DFT results

A neutral Pd-on-Sn antisite in Pd4NiCuSn2 in Pmmm (32-atom cell, from the pure elements) was studied in PBEsol, where its formation energy E_f equals 1.17 eV. Within rVV10, a neutral S monovacancy (site 1 of 4) in TiPtS4 in P-3m1 (periodic cell with 36 atoms) is found to have a density of states within about 0.4 eV of the Fermi energy of 0.347 states/eV per atom. A (001) film of NbGaF6 (about 13 Å thick (on the ordered crystal's own axes)) was studied in HSE06, where its theoretical bandgap equals 3.80 eV. Within vdW-DF2, a (010)-oriented ordered Sn0.5Ge0.25Si0.25 surface in P21/m (slab thickness 4.3 Å, H-passivated) is found to have a theoretical bandgap of 1.63 eV. The (010) surface of La3Pt2Ge4 in C2/m (8.7 Å film) was studied in HSE12s, where its theoretical bandgap equals 0.00 eV. a (001)-oriented Ni6AuZn5 surface in P2/m (d_slab = 12.5 Å) was studied in MACE-MPA-0 (machine-learned potential) (remark: doubtful: the cells may differ in a second way, such as a distortion that only some of them made, so their differences needn't come from the stated change), where its surface energy per unit area equals 1.44 J/m^2. TiTaSn in I4/mmm was studied in TASK, where its density of states within about 0.2 eV of the Fermi energy equals 0.493 states/eV per atom. Within r2SCAN, substitutional Pd on the Ru site in Ta2RuCo5 in Cmmm (1 in every 4 substituted) is found to have a density of states within about 0.4 eV of the Fermi energy of 0.885 states/eV per atom. A sheet of PtSe2 in R-3m (2 layers thick) was studied in rVV10, where its theoretical Eg (direct) equals 1.042 eV. Within HSEsol, a (101)-oriented Pt4NiAu surface in P4/mmm (d_slab = 10.7 Å) is found to have a density of states within about 0.2 eV of the Fermi energy of 0.442 states/eV per atom, a spin polarization near the Fermi level of -4.58 % and a largest local magnetic moment (spin contribution) of 1.451 μB. Neutral antisite Cd on the Zn sublattice (site 1 of 4) in ordered Cd0.375Zn0.625Te in Pmm2 (periodic cell with 32 atoms) was studied in HSE06, where its theoretical maximum gap around the Fermi energy equals 1.840 eV and its theoretical HOMO-LUMO gap equals 1.840 eV. Within r2SCAN+SOC, the (11-20) surface of HfTa2NbN4 in P3m1 (7.5 Å film) is found to have a work function of 4.11 eV. Within PBEsol, La2Pd3AuAs4 in C222 is found to have an a of 6.295 Å, a lattice parameter b of 6.303 Å and a length of lattice vector c of 9.859 Å. Within LDA, the (010) surface of Ag7Cu2 in P-1 (9.6 Å film) (remark: doubtful: it includes the strain energy of another functional's geometry) is found to have a surface energy per unit area of 1.67 J/m^2. Within HSE12, a (100)-oriented Fe2Pd8Au surface in C2/m (d_slab = 13.2 Å) is found to have a work function of 4.40 eV. a (101)-oriented CdCoOS surface in P4/nmm (d_slab = 10.2 Å) was studied in HSE06 (remark: doubtful), where its E_vac − E_CBM equals 4.00 eV. Within GAM, a (110)-oriented Nb5IrRh4 surface in P4/mmm (d_slab = 6.0 Å) is found to have a work function of 4.17 eV. A neutral C vacancy (next to 3 Hf and 3 Ti) in TiHf2C2N in P3m1 (24-atom cell, from the pure elements) was studied in r2SCAN, where its formation energy E_f equals 1.87 eV. Within PBEsol+U, Y2ScAlO6 in R-3 is found to have a theoretical maximum gap around the Fermi energy of 4.307 eV and a theoretical HOMO-LUMO gap of 4.307 eV. The (010) surface of CrZrTaC3 in Imm2 (6.7 Å film) was studied in WC, where its work function equals 3.83 eV. The (010) surface of Mg6SSe5 in C2/m (5.7 Å film) was studied in SCAN, where its E_vac − E_CBM equals 4.10 eV. a (100)-oriented ZrAg2 surface in I4/mmm (d_slab = 8.8 Å) was studied in HSEsol, where its theoretical bandgap equals 0.00 eV. Substitutional Rh on the Ru site in WMoRu3Co3 in P-6m2 (1 in every 9 substituted) was studied in PBEsol, where its ΔE_sub equals -0.40 eV. A neutral Zr interstitial in SnZrO3 in R-3 (40-atom cell, from the pure elements) was studied in rVV10, where its formation energy E_f equals -1.18 eV.